Computed values

| formula | symmetry | system | method | remark | result |
|---|---|---|---|---|---|
| fluorite-type PtAl2 | Fm-3m | +1% biaxial strain in the (001) plane | RPBE | - | density of electronic states g(E) within roughly 0.2 eV on either side of the Fermi level 0.406 states/eV per atom; average Fermi velocity 9.767 10⁵ m/s; E_strain 1.583 meV/atom; ⟨σ∥⟩ (tension positive) 1.476 GPa |
| orthorhombic SiC | Ama2, No. 40 | - | GGA-PBEsol | - | density of electronic states g(E) within roughly 0.2 eV on either side of the Fermi level 0.183 states/eV per atom |
| tetragonal TaOsAgZn | P4mm, No. 99 | pressurized to 8 GPa | GGA-PBE | - | density of electronic states g(E) within roughly 0.2 eV on either side of the Fermi level 0.492 states/eV per atom; average Fermi velocity 4.099 10⁵ m/s |
| 2H-TaS2 | - | pressurized to 1.5 GPa | PBE+D3(BJ) | - | density of electronic states g(E) within roughly 0.2 eV on either side of the Fermi level 0.749 states/eV per atom |
| cubic Ta6AgAl | Pm-3, No. 200 | (001) biaxial strain, ε = +1.5% | GGA-PBE | - | density of electronic states g(E) within roughly 0.2 eV on either side of the Fermi level 1.375 states/eV per atom |
| monoclinic PtPdNi2Si4 | Pm, No. 6 | (010) biaxial strain, ε = +1% | GGA-PBEsol | - | density of electronic states g(E) within roughly 0.2 eV on either side of the Fermi level 0.332 states/eV per atom; E_strain 1.561 meV/atom; ⟨σ∥⟩ (tension positive) 2.005 GPa |
| tetragonal BiSbO4 | P-4m2, No. 115 | - | r2SCAN meta-GGA | doubtful | density of electronic states g(E) within roughly 0.2 eV on either side of the Fermi level 0.106 states/eV per atom |
| SiGe | I-4m2 | - | GGA-PBEsol | - | density of electronic states g(E) within roughly 0.2 eV on either side of the Fermi level 0.362 states/eV per atom |
| Ta3W2N5 | Amm2 | on the lattice of Ta3Nb2N5 | DFT-LDA | - | density of electronic states g(E) within roughly 0.2 eV on either side of the Fermi level 0.358 states/eV per atom |
| tetragonal Ni4AgAuSn2 | P4/mmm, No. 123 | - | LAK | - | density of electronic states g(E) within roughly 0.2 eV on either side of the Fermi level 0.507 states/eV per atom |
| trigonal WTaSe2Te2 | P3m1, No. 156 | pressurized to 4 GPa | rev-vdW-DF2 | - | density of electronic states g(E) within roughly 0.2 eV on either side of the Fermi level 0.566 states/eV per atom |
| dhcp Pd | - | - | GGA-PBEsol | - | density of electronic states g(E) within roughly 0.2 eV on either side of the Fermi level 2.194 states/eV per atom |
| monoclinic ordered NiP0.5As0.5 | C2/m, No. 12 | (100) biaxial strain, ε = +2.4% | GGA-PBEsol | - | density of electronic states g(E) within roughly 0.2 eV on either side of the Fermi level 0.493 states/eV per atom; E_strain 12.33 meV/atom; ⟨σ∥⟩ (tension positive) 6.064 GPa |
| monoclinic RuNi3Ge4 | Pm, No. 6 | uniaxial [001] strain of +2.4% | GGA-PBE | - | density of electronic states g(E) within roughly 0.2 eV on either side of the Fermi level 0.286 states/eV per atom |
| monoclinic Ga2Al2N3As | Cm, No. 8 | - | GGA-PBE | - | density of electronic states g(E) within roughly 0.2 eV on either side of the Fermi level 0.094 states/eV per atom |
| monoclinic Pt5CoSi2Ge | Pm, No. 6 | (001) biaxial strain, ε = +2% | GGA-PBEsol | - | density of electronic states g(E) within roughly 0.2 eV on either side of the Fermi level 0.534 states/eV per atom; degree of spin polarisation around EF -27.14 %; maximum local spin moment 0.407 μ_B; E_strain 7.790 meV/atom; ⟨σ∥⟩ (tension positive) 4.383 GPa |